DFT results

## zinc-blende gallium phosphide [F4̄3m], magnesium on the gallium site, charge -1
r²SCAN results
displacement of Mg from the lattice site: 0.00 Å